crystal; symmetry; case; functional; remark; result
AlB2-type titanium diboride; -; -; DFT-r2SCAN; doubtful; c-axis unscreened plasma energy 3.498 eV
tetragonal NbTi2CN2; I4/mmm; -; DFT-r2SCAN; doubtful; c-axis unscreened plasma energy 3.977 eV
hexagonal MoTiN2; P-6m2; -; DFT-r2SCAN; doubtful; c-axis unscreened plasma energy 1.343 eV
tetragonal cobalt aluminide; P4/mmm; in the TaAl lattice; DFT-PBE; -; "c-axis unscreened plasma energy 5.678 eV; product of resistivity and electron mean free path, averaged over directions 7.453 10⁻¹⁶ Ω m²; product of resistivity and electron mean free path in the ab plane 7.530 10⁻¹⁶ Ω m²; ρλ product along [001] 7.304 10⁻¹⁶ Ω m²"